Relaxed structures from a DFT study of the reaction O-SiH2(NEt2)* + H2O → O-SiH(NEt2)(OH)* + H2 (co-reactant's ligand exchange; following O-H* + SiH2(NEt2)2 → O-SiH2(NEt2)* + HNEt2; the grafted Si is bonded to one O of the surface) on α-cristobalite SiO2(101) with 4.9 single silanols per nm²

They can include metastable forms, forms that only their symmetry keeps from distorting, and reference structures, such as a clean host or a free molecule. Many lattices were held, and may come from another functional. Learned potentials proposed many of the starting structures, and made any amorphous part.

A slab (4 C, 29 H, 1 N, 65 O and 33 Si atoms), relaxed in r2SCAN+rVV10 with the first 40 atoms held:
132
Lattice="12.8567 0 0 -2.0524 12.6918 0 0 0 27.5" pbc="T T F"
H 7.08 2.814 6
H 3.353 5.987 6
H -0.375 9.16 6
H 8.755 12.333 6
H 1.73 0.184 6.474
H 10.859 3.357 6.474
H 7.132 6.53 6.474
H 3.405 9.703 6.474
O 5.86 1.102 7.332
O 2.133 4.275 7.332
O 11.262 7.448 7.332
O 7.535 10.621 7.332
Si 6.589 2.542 7.355
Si 2.862 5.715 7.355
Si -0.866 8.888 7.355
Si 8.264 12.061 7.355
Si 2.254 0.294 7.843
O 9.266 0.518 7.774
Si 11.383 3.467 7.843
O 5.539 3.691 7.774
Si 7.656 6.64 7.843
O 1.812 6.864 7.774
Si 3.929 9.813 7.843
O 10.942 10.037 7.774
O 0 2.816 7.898
O 9.129 5.989 7.898
O 5.402 9.162 7.898
O 1.675 12.335 7.898
Si 5.232 0.017 8.345
O 2.383 1.84 8.29
Si 1.505 3.19 8.345
O 11.512 5.013 8.29
Si 10.634 6.363 8.345
O 7.785 8.186 8.29
Si 6.907 9.536 8.345
O 4.058 11.358 8.29
O 7.806 2.577 8.414
O 4.078 5.75 8.414
O 0.351 8.923 8.414
O 9.48 12.096 8.414
Si 10.778 11.239 8.848
Si 9.107 1.721 8.852
O 10.409 2.677 8.864
Si 5.374 4.887 8.856
O 6.678 5.845 8.867
Si 1.65 8.07 8.862
O 2.96 9.015 8.865
O -0.773 12.191 8.866
O 5.303 0.649 9.824
O 1.536 3.851 9.811
O 10.666 7.003 9.824
O 6.899 10.138 9.847
O 5.166 4.274 10.339
O 10.543 10.672 10.34
O 8.935 1.152 10.355
O 1.44 7.57 10.388
O 0.096 2.158 11.205
Si 0.872 3.58 11.248
O 9.172 5.344 11.206
O 1.844 11.605 11.195
Si 4.631 0.355 11.254
Si 9.987 6.744 11.258
Si 6.292 9.915 11.326
O 5.483 8.513 11.378
O 3.567 1.538 11.55
O -0.149 4.777 11.599
O 8.981 7.958 11.601
O 5.297 11.136 11.692
Si 9.422 1.388 11.882
Si 5.64 4.455 11.878
Si 1.913 7.727 11.933
Si 11.086 10.874 11.85
O -0.297 10.246 11.986
O 10.889 0.768 12.141
O 7.129 3.869 12.098
O 3.38 7.089 12.118
O 9.544 2.957 12.248
O -1.644 12.437 12.244
Si 8.659 4.304 12.346
O 5.728 6.016 12.254
O 5.768 0.399 12.408
Si 12.443 1.129 12.357
O 2.049 3.582 12.357
O 11.136 6.735 12.394
Si 4.933 7.406 12.435
O 2.028 9.268 12.442
O 7.492 9.944 12.41
Si 1.212 10.672 12.374
Si 3.327 2.652 12.701
O 8.366 0.636 12.844
O 4.62 3.621 12.831
Si -0.392 5.887 12.756
Si 8.816 9.083 12.753
O 10.073 10.093 12.839
Si 5.074 12.295 12.801
O 0.862 6.903 12.855
O 1.246 11.543 13.737
O -0.161 1.826 13.813
O 8.827 5.013 13.806
H 3.071 0.894 14.022
O 5.242 7.841 13.96
H 0.766 1.819 14.105
O 2.918 1.855 14.068
H 9.728 5.04 14.159
O -0.725 5.143 14.165
H 8.426 7.431 14.211
O 8.654 8.37 14.211
H -0.432 4.228 14.259
H 4.94 8.674 14.339
O 4.903 11.647 14.257
H 1.932 11.485 14.49
H 5.402 1.293 14.798
H 7.413 9.299 15.27
H 4.282 9.598 15.655
Si 4.4 11.069 15.687
O 6.9 9.93 15.804
C 5.443 1.273 15.888
N 2.728 11.547 15.941
H 1.92 9.618 15.985
H 7.518 10.646 15.979
H 6.483 1.121 16.191
H 5.137 2.258 16.246
H 3.479 0.466 16.255
C 4.525 0.213 16.471
H 0.832 10.886 16.521
C 1.868 10.53 16.589
H 5.231 11.6 16.781
H 4.627 0.217 17.565
C 2.221 10.205 18.035
H 3.237 9.805 18.113
H 1.536 9.45 18.426
H 2.15 11.081 18.682

A slab (4 C, 29 H, 1 N, 65 O and 33 Si atoms), relaxed in r2SCAN+rVV10 with the first 40 atoms held:
132
Lattice="12.8567 0 0 -2.0524 12.6918 0 0 0 27.5" pbc="T T F"
H 7.08 2.814 6
H 3.353 5.987 6
H -0.375 9.16 6
H 8.755 12.333 6
H 1.73 0.184 6.474
H 10.859 3.357 6.474
H 7.132 6.53 6.474
H 3.405 9.703 6.474
O 5.86 1.102 7.332
O 2.133 4.275 7.332
O 11.262 7.448 7.332
O 7.535 10.621 7.332
Si 6.589 2.542 7.355
Si 2.862 5.715 7.355
Si -0.866 8.888 7.355
Si 8.264 12.061 7.355
Si 2.254 0.294 7.843
O 9.266 0.518 7.774
Si 11.383 3.467 7.843
O 5.539 3.691 7.774
Si 7.656 6.64 7.843
O 1.812 6.864 7.774
Si 3.929 9.813 7.843
O 10.942 10.037 7.774
O 0 2.816 7.898
O 9.129 5.989 7.898
O 5.402 9.162 7.898
O 1.675 12.335 7.898
Si 5.232 0.017 8.345
O 2.383 1.84 8.29
Si 1.505 3.19 8.345
O 11.512 5.013 8.29
Si 10.634 6.363 8.345
O 7.785 8.186 8.29
Si 6.907 9.536 8.345
O 4.058 11.358 8.29
O 7.806 2.577 8.414
O 4.078 5.75 8.414
O 0.351 8.923 8.414
O 9.48 12.096 8.414
Si 9.111 1.725 8.841
Si 5.375 4.884 8.845
O 10.409 2.683 8.861
O 6.674 5.848 8.863
Si 1.652 8.058 8.854
O 2.95 9.023 8.868
Si 10.78 11.239 8.856
O -0.772 12.192 8.865
O 5.245 0.638 9.841
O 1.556 3.881 9.795
O 10.639 7.05 9.811
O 6.868 10.153 9.844
O 8.966 1.15 10.34
O 5.198 4.195 10.296
O 1.486 7.418 10.329
O 10.574 10.698 10.365
O 0.138 2.212 11.197
Si 0.886 3.646 11.232
O 9.137 5.479 11.238
Si 4.622 0.459 11.319
Si 9.99 6.852 11.273
Si 6.283 10.035 11.344
O 1.79 11.739 11.385
O 5.441 8.668 11.513
O 3.606 1.678 11.645
O -0.165 4.824 11.553
O 9.016 8.08 11.667
O 5.337 11.303 11.697
Si 9.491 1.487 11.834
Si 5.71 4.505 11.799
Si 1.962 7.655 11.861
Si -1.756 10.94 11.882
O 5.833 6.097 11.95
O 10.934 0.833 12.129
O 9.644 3.069 12.103
O 7.176 3.892 12.086
O -0.305 10.287 12.085
O 3.438 7.076 12.152
O 2.022 9.234 12.15
O -1.598 12.507 12.236
Si 8.7 4.363 12.331
O 5.8 0.537 12.433
Si 12.486 1.193 12.355
O 2.051 3.702 12.351
O 11.173 6.817 12.375
Si 5.005 7.395 12.425
O 7.505 10.094 12.399
Si 1.237 10.611 12.414
Si 3.366 2.848 12.742
Si -0.383 5.925 12.725
O 8.41 0.835 12.831
O 4.66 3.815 12.825
O 0.91 6.892 12.833
Si 8.805 9.219 12.801
Si 5.137 12.481 12.795
O 10.067 10.216 12.891
H 4.055 9.853 13.463
O -0.129 1.9 13.807
O 8.874 4.964 13.831
H 3.657 9.396 13.887
O 1.407 11.122 13.945
O 5.403 7.532 13.98
H 0.786 1.882 14.129
O -0.742 5.168 14.122
O 2.951 2.223 14.19
H -0.436 4.257 14.22
H 9.784 5.052 14.151
H 8.165 7.707 14.318
O 8.548 8.592 14.283
O 5.033 11.903 14.286
H 5.422 8.366 14.481
H 2.204 10.905 14.462
H 3.528 1.569 14.598
H 4.821 0.402 15.189
H 6.831 9.683 15.298
O 5.889 9.687 15.527
Si 5.091 11.116 15.696
H 3.582 8.656 15.903
N 3.487 10.729 16.19
C 4.95 0.454 16.275
H 5.949 0.857 16.461
H 2.046 9.258 16.504
C 3.134 9.363 16.608
H 5.81 11.983 16.649
H 4.232 1.158 16.704
H 1.645 11.48 16.8
C 2.702 11.764 16.881
C 3.564 8.994 18.021
H 2.94 11.804 17.954
H 4.65 9.073 18.125
H 3.279 7.963 18.244
H 3.097 9.637 18.77

A slab (4 C, 29 H, 1 N, 65 O and 33 Si atoms), relaxed in r2SCAN+rVV10 with the first 40 atoms held:
132
Lattice="12.8567 0 0 -2.0524 12.6918 0 0 0 27.5" pbc="T T F"
H 7.08 2.814 6
H 3.353 5.987 6
H -0.375 9.16 6
H 8.755 12.333 6
H 1.73 0.184 6.474
H 10.859 3.357 6.474
H 7.132 6.53 6.474
H 3.405 9.703 6.474
O 5.86 1.102 7.332
O 2.133 4.275 7.332
O 11.262 7.448 7.332
O 7.535 10.621 7.332
Si 6.589 2.542 7.355
Si 2.862 5.715 7.355
Si -0.866 8.888 7.355
Si 8.264 12.061 7.355
Si 2.254 0.294 7.843
O 9.266 0.518 7.774
Si 11.383 3.467 7.843
O 5.539 3.691 7.774
Si 7.656 6.64 7.843
O 1.812 6.864 7.774
Si 3.929 9.813 7.843
O 10.942 10.037 7.774
O 0 2.816 7.898
O 9.129 5.989 7.898
O 5.402 9.162 7.898
O 1.675 12.335 7.898
Si 5.232 0.017 8.345
O 2.383 1.84 8.29
Si 1.505 3.19 8.345
O 11.512 5.013 8.29
Si 10.634 6.363 8.345
O 7.785 8.186 8.29
Si 6.907 9.536 8.345
O 4.058 11.358 8.29
O 7.806 2.577 8.414
O 4.078 5.75 8.414
O 0.351 8.923 8.414
O 9.48 12.096 8.414
Si 9.105 1.72 8.847
Si 10.776 11.237 8.849
O 10.409 2.674 8.868
Si 5.374 4.888 8.853
O 6.679 5.843 8.868
Si 1.656 8.071 8.853
O 2.958 9.024 8.863
O -0.776 12.191 8.868
O 5.304 0.664 9.817
O 1.499 3.82 9.837
O 10.675 6.971 9.84
O 6.922 10.168 9.831
O 8.91 1.129 10.338
O 5.142 4.287 10.334
O 10.538 10.655 10.337
O 1.491 7.536 10.366
O 1.776 11.651 11.143
Si 4.614 0.371 11.239
O 0.09 2.16 11.299
Si 0.882 3.581 11.309
O 9.193 5.33 11.266
Si 10.025 6.72 11.293
O 5.572 8.46 11.294
Si 6.306 9.903 11.297
O 3.58 1.566 11.558
O 9.019 7.942 11.621
O -0.115 4.78 11.714
O 5.267 11.085 11.66
Si 11.086 10.829 11.848
Si 9.401 1.331 11.863
Si 5.665 4.446 11.858
Si 1.983 7.753 11.896
O 7.144 3.817 12.004
O -0.294 10.203 11.972
O 10.865 0.688 12.095
O 3.445 7.115 12.133
O -1.642 12.397 12.239
O 9.547 2.892 12.254
Si 8.662 4.246 12.349
O 5.79 6.004 12.254
O 2.098 9.312 12.327
Si 1.216 10.671 12.315
O 5.752 0.366 12.391
Si 12.407 1.061 12.355
O 2.072 3.554 12.403
O 11.17 6.715 12.432
Si 5.006 7.409 12.4
O 7.497 9.956 12.39
Si 3.373 2.654 12.74
O 8.35 0.571 12.825
O 4.655 3.64 12.839
Si -0.311 5.947 12.837
O 0.92 6.99 12.83
Si 8.796 9.069 12.761
Si 5.045 12.241 12.767
O 10.082 10.051 12.851
O 1.293 11.502 13.702
O 8.824 4.886 13.835
O 12.544 1.67 13.879
O 5.219 8.01 13.893
H 3.194 0.893 14.073
O 3.053 1.854 14.125
H 0.593 1.858 14.168
H 6.132 8.157 14.178
O 8.441 8.358 14.185
O 4.861 11.558 14.216
O -0.365 5.389 14.344
H 8.812 7.479 14.334
H 9.383 4.351 14.427
H 1.899 11.209 14.467
H 11.826 4.737 14.625
H 11.311 2.678 14.699
H 0.921 9.045 14.908
H 3.479 9.111 15.05
O 10.782 3.37 15.156
H 1.661 7.621 15.627
Si 4.266 11.705 15.722
C 1.495 8.691 15.767
C 2.834 9.401 15.884
N 2.731 10.885 15.855
H 6.059 0.433 16.054
H 10.832 3.161 16.093
H 0.769 11.084 16.564
H 5.271 11.103 16.629
H 1.738 12.543 16.634
H 0.88 8.817 16.662
H 3.346 9.071 16.8
C 1.766 11.463 16.814
C 2.082 11.189 18.277
H 2.085 10.118 18.495
H 3.062 11.591 18.552
H 1.333 11.658 18.92

A slab (4 C, 29 H, 1 N, 65 O and 33 Si atoms), relaxed in r2SCAN+rVV10 with the first 40 atoms held:
132
Lattice="12.8567 0 0 -2.0524 12.6918 0 0 0 27.5" pbc="T T F"
H 7.08 2.814 6
H 3.353 5.987 6
H -0.375 9.16 6
H 8.755 12.333 6
H 1.73 0.184 6.474
H 10.859 3.357 6.474
H 7.132 6.53 6.474
H 3.405 9.703 6.474
O 5.86 1.102 7.332
O 2.133 4.275 7.332
O 11.262 7.448 7.332
O 7.535 10.621 7.332
Si 6.589 2.542 7.355
Si 2.862 5.715 7.355
Si -0.866 8.888 7.355
Si 8.264 12.061 7.355
Si 2.254 0.294 7.843
O 9.266 0.518 7.774
Si 11.383 3.467 7.843
O 5.539 3.691 7.774
Si 7.656 6.64 7.843
O 1.812 6.864 7.774
Si 3.929 9.813 7.843
O 10.942 10.037 7.774
O 0 2.816 7.898
O 9.129 5.989 7.898
O 5.402 9.162 7.898
O 1.675 12.335 7.898
Si 5.232 0.017 8.345
O 2.383 1.84 8.29
Si 1.505 3.19 8.345
O 11.512 5.013 8.29
Si 10.634 6.363 8.345
O 7.785 8.186 8.29
Si 6.907 9.536 8.345
O 4.058 11.358 8.29
O 7.806 2.577 8.414
O 4.078 5.75 8.414
O 0.351 8.923 8.414
O 9.48 12.096 8.414
Si 9.103 1.721 8.846
Si 5.381 4.891 8.846
Si 10.775 11.238 8.849
O 10.41 2.671 8.866
O 6.678 5.852 8.864
Si 1.652 8.066 8.858
O 2.955 9.022 8.866
O -0.772 12.187 8.87
O 5.217 0.631 9.843
O 1.564 3.812 9.833
O 10.691 7.014 9.818
O 6.926 10.178 9.826
O 8.878 1.152 10.339
O 5.217 4.27 10.324
O 10.523 10.661 10.337
O 1.477 7.507 10.369
O 0.157 2.111 11.244
O 9.276 5.299 11.194
Si 4.623 0.402 11.328
Si 0.934 3.533 11.288
Si 10.041 6.725 11.259
O 5.485 8.532 11.265
Si 6.295 9.931 11.287
O 1.81 11.662 11.364
O -0.111 4.726 11.615
O 9.002 7.906 11.615
O 3.606 1.592 11.724
O 5.301 11.143 11.664
Si 9.452 1.342 11.839
Si 5.738 4.511 11.837
Si 11.07 10.813 11.85
Si 1.97 7.671 11.906
O -0.313 10.169 11.946
O 10.913 0.674 11.953
O 7.209 3.888 12.08
O 5.871 6.089 12.14
O 3.448 7.061 12.123
O 9.61 2.899 12.241
Si 12.433 1.06 12.334
Si 8.753 4.266 12.335
O -1.638 12.365 12.289
O 5.837 0.449 12.396
O 2.079 3.565 12.426
O 11.203 6.731 12.386
Si 5.002 7.43 12.355
O 2.059 9.224 12.356
O 7.481 9.919 12.387
Si 1.181 10.583 12.397
Si -0.341 5.856 12.75
O 8.438 0.59 12.846
Si 3.438 2.769 12.841
O 4.692 3.789 12.819
O 0.932 6.851 12.846
Si 8.781 9.035 12.754
O 10.067 10.017 12.844
Si 5.106 12.298 12.775
O 12.56 1.736 13.805
O 8.965 4.97 13.795
O 5.224 7.992 13.862
O 1.13 11.206 13.897
H 9.871 4.931 14.136
H 6.139 8.139 14.14
O -0.695 5.135 14.171
O 8.436 8.31 14.174
O 4.895 11.62 14.227
H -0.347 4.243 14.295
H 8.719 7.391 14.266
H 0.267 1.216 14.415
O 3.373 2.224 14.351
H 2.695 1.587 14.638
H 1.881 11.08 14.58
H -0.007 12.25 14.636
O 1.567 0.27 15.132
H 1.302 8.797 15.075
H 3.806 9.265 15.054
Si 4.253 11.934 15.689
H 5.828 0.637 15.804
H 2.306 7.517 15.753
C 1.973 8.547 15.9
C 3.187 9.46 15.932
N 2.853 10.908 15.913
H -0.543 12.66 16.043
H 5.301 11.629 16.692
H 1.4 8.579 16.831
H 3.805 9.222 16.811
H 0.961 10.834 16.808
H 1.748 12.413 16.828
C 1.922 11.341 16.973
C 2.394 11.085 18.398
H 2.534 10.02 18.593
H 3.342 11.592 18.599
H 1.656 11.46 19.111

A slab (4 C, 29 H, 1 N, 65 O and 33 Si atoms), relaxed in r2SCAN+rVV10 with the first 40 atoms held:
132
Lattice="12.8567 0 0 -2.0524 12.6918 0 0 0 27.5" pbc="T T F"
H 7.08 2.814 6
H 3.353 5.987 6
H -0.375 9.16 6
H 8.755 12.333 6
H 1.73 0.184 6.474
H 10.859 3.357 6.474
H 7.132 6.53 6.474
H 3.405 9.703 6.474
O 5.86 1.102 7.332
O 2.133 4.275 7.332
O 11.262 7.448 7.332
O 7.535 10.621 7.332
Si 6.589 2.542 7.355
Si 2.862 5.715 7.355
Si -0.866 8.888 7.355
Si 8.264 12.061 7.355
Si 2.254 0.294 7.843
O 9.266 0.518 7.774
Si 11.383 3.467 7.843
O 5.539 3.691 7.774
Si 7.656 6.64 7.843
O 1.812 6.864 7.774
Si 3.929 9.813 7.843
O 10.942 10.037 7.774
O 0 2.816 7.898
O 9.129 5.989 7.898
O 5.402 9.162 7.898
O 1.675 12.335 7.898
Si 5.232 0.017 8.345
O 2.383 1.84 8.29
Si 1.505 3.19 8.345
O 11.512 5.013 8.29
Si 10.634 6.363 8.345
O 7.785 8.186 8.29
Si 6.907 9.536 8.345
O 4.058 11.358 8.29
O 7.806 2.577 8.414
O 4.078 5.75 8.414
O 0.351 8.923 8.414
O 9.48 12.096 8.414
Si 9.104 1.72 8.847
Si 5.381 4.892 8.847
Si 10.775 11.238 8.85
O 10.41 2.671 8.866
O 6.679 5.853 8.864
Si 1.652 8.065 8.854
O 2.953 9.023 8.867
O -0.772 12.187 8.87
O 5.212 0.629 9.844
O 1.562 3.814 9.832
O 10.692 7.016 9.817
O 6.925 10.181 9.826
O 8.881 1.151 10.34
O 5.219 4.279 10.329
O 10.525 10.66 10.337
O 1.479 7.484 10.355
O 9.278 5.303 11.196
Si 4.624 0.416 11.334
O 0.164 2.117 11.254
Si 0.935 3.542 11.291
Si 10.041 6.73 11.258
O 5.482 8.538 11.265
Si 6.294 9.935 11.288
O 1.796 11.687 11.392
O -0.111 4.733 11.619
O 9.003 7.911 11.613
O 3.617 1.615 11.726
O 5.302 11.148 11.667
Si 9.459 1.344 11.839
Si 5.742 4.525 11.841
Si 11.073 10.813 11.85
Si 1.975 7.665 11.886
O -0.31 10.168 11.948
O 10.92 0.68 11.955
O 7.211 3.897 12.084
O 5.88 6.103 12.147
O 3.452 7.056 12.118
O 9.611 2.903 12.239
Si 12.441 1.06 12.339
Si 8.756 4.27 12.337
O 2.073 9.228 12.297
O -1.631 12.365 12.285
O 5.847 0.463 12.392
O 2.084 3.583 12.426
O 11.203 6.739 12.385
Si 5.001 7.439 12.359
O 7.482 9.923 12.385
Si 1.186 10.575 12.399
Si -0.338 5.868 12.749
O 8.447 0.59 12.847
Si 3.442 2.789 12.844
O 4.694 3.81 12.827
O 0.934 6.864 12.837
Si 8.781 9.039 12.754
O 10.068 10.019 12.845
Si 5.111 12.305 12.776
O 12.572 1.724 13.815
O 8.971 4.973 13.797
O 5.218 8.012 13.864
O 1.145 11.144 13.921
H 9.878 4.934 14.136
H 6.137 8.15 14.135
O -0.693 5.159 14.176
O 8.434 8.314 14.173
O 4.891 11.637 14.233
H -0.318 4.281 14.322
H 8.72 7.397 14.268
H 0.286 1.204 14.416
O 3.372 2.246 14.355
H 2.707 1.596 14.643
H 2.296 8.577 14.61
H 1.872 10.971 14.616
H 0.028 12.235 14.645
O 1.606 0.261 15.137
H 5.601 0.69 15.556
Si 4.167 12.042 15.635
H 3.078 7.459 15.718
C 2.532 8.403 15.659
H 4.371 9.452 15.665
N 2.878 10.898 15.969
H -0.534 12.638 16.041
H 1.595 8.294 16.204
C 3.412 9.525 16.188
H 0.2 10.416 16.358
H 5.18 11.967 16.715
H 1.76 12.432 16.821
C 2.016 11.394 17.065
H 3.618 9.391 17.26
C 0.741 10.592 17.292
H 0.949 9.621 17.742
H 0.09 11.133 17.986
H 2.584 11.423 18.009

A slab (4 C, 29 H, 1 N, 65 O and 33 Si atoms), relaxed in r2SCAN+rVV10 with the first 40 atoms held:
132
Lattice="12.8567 0 0 -2.0524 12.6918 0 0 0 27.5" pbc="T T F"
H 7.08 2.814 6
H 3.353 5.987 6
H -0.375 9.16 6
H 8.755 12.333 6
H 1.73 0.184 6.474
H 10.859 3.357 6.474
H 7.132 6.53 6.474
H 3.405 9.703 6.474
O 5.86 1.102 7.332
O 2.133 4.275 7.332
O 11.262 7.448 7.332
O 7.535 10.621 7.332
Si 6.589 2.542 7.355
Si 2.862 5.715 7.355
Si -0.866 8.888 7.355
Si 8.264 12.061 7.355
Si 2.254 0.294 7.843
O 9.266 0.518 7.774
Si 11.383 3.467 7.843
O 5.539 3.691 7.774
Si 7.656 6.64 7.843
O 1.812 6.864 7.774
Si 3.929 9.813 7.843
O 10.942 10.037 7.774
O 0 2.816 7.898
O 9.129 5.989 7.898
O 5.402 9.162 7.898
O 1.675 12.335 7.898
Si 5.232 0.017 8.345
O 2.383 1.84 8.29
Si 1.505 3.19 8.345
O 11.512 5.013 8.29
Si 10.634 6.363 8.345
O 7.785 8.186 8.29
Si 6.907 9.536 8.345
O 4.058 11.358 8.29
O 7.806 2.577 8.414
O 4.078 5.75 8.414
O 0.351 8.923 8.414
O 9.48 12.096 8.414
Si 9.105 1.72 8.847
Si 10.776 11.237 8.849
O 10.409 2.674 8.868
Si 5.374 4.888 8.853
O 6.679 5.843 8.868
Si 1.656 8.071 8.853
O 2.959 9.024 8.864
O -0.775 12.191 8.869
O 5.305 0.665 9.816
O 1.501 3.822 9.836
O 10.68 6.972 9.839
O 6.918 10.169 9.832
O 8.912 1.128 10.338
O 5.142 4.286 10.334
O 10.537 10.656 10.337
O 1.491 7.536 10.366
O 1.789 11.648 11.148
Si 4.622 0.37 11.241
O 0.102 2.157 11.297
Si 0.889 3.58 11.308
O 9.198 5.329 11.263
Si 10.031 6.719 11.292
O 5.58 8.458 11.301
Si 6.313 9.901 11.303
O 3.582 1.562 11.562
O 9.024 7.94 11.618
O -0.112 4.776 11.715
O 5.273 11.079 11.681
Si 11.092 10.827 11.847
Si 9.409 1.332 11.861
Si 5.669 4.443 11.857
Si 1.986 7.75 11.895
O 7.149 3.816 12
O -0.286 10.202 11.961
O 10.874 0.688 12.09
O 3.449 7.111 12.125
O -1.636 12.394 12.242
O 9.554 2.892 12.252
Si 8.667 4.245 12.346
O 5.794 6.001 12.256
O 2.102 9.308 12.329
Si 1.222 10.667 12.316
O 5.763 0.373 12.389
Si 12.415 1.06 12.354
O 2.081 3.557 12.399
O 11.176 6.713 12.431
Si 5.008 7.405 12.401
O 7.509 9.955 12.391
Si 3.378 2.654 12.741
O 8.361 0.572 12.827
O 4.662 3.636 12.839
Si -0.307 5.944 12.838
O 0.925 6.985 12.831
Si 8.806 9.065 12.761
Si 5.053 12.247 12.776
O 10.093 10.045 12.852
O 1.288 11.495 13.706
O 8.826 4.885 13.832
O 12.549 1.672 13.876
O 5.214 8.002 13.897
H 3.191 0.897 14.079
O 3.051 1.859 14.128
H 0.597 1.864 14.166
H 6.125 8.149 14.185
O 8.455 8.349 14.183
O 4.859 11.588 14.236
O -0.365 5.386 14.344
H 8.817 7.465 14.324
H 9.386 4.35 14.423
H 1.889 11.213 14.476
H 11.825 4.733 14.622
H 11.312 2.677 14.69
H 1.067 8.978 14.926
O 10.781 3.365 15.149
H 3.607 9.205 15.116
H 1.88 7.614 15.684
Si 4.21 11.853 15.706
C 1.644 8.673 15.803
H 5.892 0.585 15.882
C 2.931 9.469 15.935
N 2.734 10.94 15.877
H 10.837 3.158 16.086
H 0.771 11.035 16.603
H 1.65 12.551 16.635
H 1.002 8.771 16.683
H 5.228 11.432 16.697
C 1.745 11.478 16.835
H 3.444 9.189 16.867
C 2.088 11.254 18.301
H 2.146 10.19 18.545
H 3.047 11.712 18.56
H 1.32 11.699 18.939

A slab (4 C, 27 H, 1 N, 64 O and 33 Si atoms), relaxed in r2SCAN+rVV10 with the first 40 atoms held:
129
Lattice="12.8567 0 0 -2.0524 12.6918 0 0 0 27.5" pbc="T T F"
H 7.08 2.814 6
H 3.353 5.987 6
H -0.375 9.16 6
H 8.755 12.333 6
H 1.73 0.184 6.474
H 10.859 3.357 6.474
H 7.132 6.53 6.474
H 3.405 9.703 6.474
O 5.86 1.102 7.332
O 2.133 4.275 7.332
O 11.262 7.448 7.332
O 7.535 10.621 7.332
Si 6.589 2.542 7.355
Si 2.862 5.715 7.355
Si -0.866 8.888 7.355
Si 8.264 12.061 7.355
Si 2.254 0.294 7.843
O 9.266 0.518 7.774
Si 11.383 3.467 7.843
O 5.539 3.691 7.774
Si 7.656 6.64 7.843
O 1.812 6.864 7.774
Si 3.929 9.813 7.843
O 10.942 10.037 7.774
O 0 2.816 7.898
O 9.129 5.989 7.898
O 5.402 9.162 7.898
O 1.675 12.335 7.898
Si 5.232 0.017 8.345
O 2.383 1.84 8.29
Si 1.505 3.19 8.345
O 11.512 5.013 8.29
Si 10.634 6.363 8.345
O 7.785 8.186 8.29
Si 6.907 9.536 8.345
O 4.058 11.358 8.29
O 7.806 2.577 8.414
O 4.078 5.75 8.414
O 0.351 8.923 8.414
O 9.48 12.096 8.414
Si 9.107 1.721 8.852
O 10.409 2.677 8.866
Si 5.377 4.89 8.852
O 6.679 5.848 8.867
Si 1.651 8.067 8.858
O 2.956 9.019 8.867
Si 10.777 11.238 8.852
O -0.774 12.191 8.867
O 5.27 0.65 9.825
O 1.532 3.831 9.825
O 10.665 7.008 9.822
O 6.904 10.173 9.83
O 5.183 4.289 10.341
O 10.546 10.672 10.347
O 8.928 1.154 10.355
O 1.459 7.521 10.37
O 0.074 2.163 11.237
O 9.172 5.358 11.213
O 1.738 11.679 11.223
Si 4.583 0.399 11.258
Si 0.86 3.58 11.264
Si 9.975 6.765 11.254
O 5.451 8.539 11.287
Si 6.246 9.952 11.286
O 3.561 1.616 11.559
O -0.155 4.792 11.595
O 8.965 7.978 11.583
O 5.247 11.173 11.632
Si 9.395 1.387 11.889
Si 5.648 4.511 11.877
Si 1.914 7.726 11.914
Si 11.047 10.865 11.875
O 7.126 3.917 12.139
O -0.338 10.24 12.054
O 10.86 0.769 12.161
O 5.754 6.082 12.216
O 3.381 7.108 12.173
O 9.522 2.957 12.252
O 2.022 9.285 12.333
O -1.684 12.429 12.269
O 5.728 0.432 12.401
Si 12.413 1.127 12.382
O 2.017 3.594 12.397
Si 8.668 4.322 12.361
O 11.126 6.764 12.393
Si 4.939 7.463 12.394
O 7.424 9.965 12.395
Si 1.186 10.672 12.379
Si 3.338 2.715 12.728
Si -0.401 5.91 12.744
Si 8.736 9.088 12.744
O 8.326 0.634 12.837
O 4.603 3.721 12.831
O 0.856 6.924 12.847
O 10.012 10.078 12.843
Si 5.022 12.304 12.771
O -0.193 1.82 13.84
O 8.896 5.027 13.818
O 1.325 11.446 13.791
O 5.168 8.059 13.886
O 3.011 1.942 14.126
H 3.29 1.014 14.166
H 0.724 1.789 14.152
H 9.805 4.99 14.15
O -0.742 5.171 14.158
H 8.679 7.426 14.248
H 6.082 8.212 14.166
O 8.393 8.343 14.152
O 4.819 11.606 14.198
H -0.41 4.272 14.273
H 1.948 11.136 14.523
H 3.143 8.844 14.763
H 1.511 9.04 15.397
C 2.576 9.145 15.646
Si 4.502 11.102 15.707
N 2.84 10.587 15.877
H 5.428 9.99 16.002
H 0.9 12.646 16.042
H 4.553 0.525 16.55
H 2.698 7.197 16.543
H 4.701 12.221 16.653
C 2.929 8.231 16.808
C 1.658 12.577 16.825
H 3.995 8.286 17.042
C 2.085 11.134 17.031
H 1.194 10.51 17.156
H 3.279 0.286 17.746
H 2.362 8.479 17.709
H 2.66 11.041 17.962
